{"compound": "Y2V2O7", "space_group": "Fd-3m, cubic", "method": "r2SCAN", "bulk modulus B_0 [GPa]": 211}
{"compound": "TiRh3Ga2", "space_group": "Cmmm, orthorhombic", "method": "PBEsol", "bulk modulus B_0 [GPa]": 214}
{"compound": "SrHfSb2", "space_group": "R-3m, rhombohedral", "method": "r2SCAN", "bulk modulus B_0 [GPa]": 57}
{"compound": "Mn4PtB4", "space_group": "Immm, orthorhombic", "method": "r2SCAN", "bulk modulus B_0 [GPa]": 201}
{"compound": "Ta3Co2Au3", "space_group": "P4/mmm, tetragonal", "method": "r2SCAN", "bulk modulus B_0 [GPa]": 183}
{"compound": "V7FeB8", "space_group": "Pmm2, orthorhombic", "method": "r2SCAN", "bulk modulus B_0 [GPa]": 278}
{"compound": "AgCu2VTe4", "space_group": "P-42m", "method": "r2SCAN+rVV10", "bulk modulus B_0 [GPa]": 31}
{"compound": "LiHf3NiPd2AlSn2", "space_group": "Imm2, orthorhombic", "method": "r2SCAN", "bulk modulus B_0 [GPa]": 132}
{"compound": "Tb2Al2Si3", "space_group": "R-3m", "method": "r2SCAN", "bulk modulus B_0 [GPa]": 77}
{"compound": "CuTa12Mo11O48", "space_group": "P1, triclinic", "method": "r2SCAN+U", "bulk modulus B_0 [GPa]": 212}
{"compound": "PdHf8C4Br8", "space_group": "P3m1, trigonal", "method": "PBEsol", "bulk modulus B_0 [GPa]": 57}
{"compound": "Zr3CN2", "space_group": "I4/mmm, tetragonal", "method": "r2SCAN", "bulk modulus B_0 [GPa]": 252}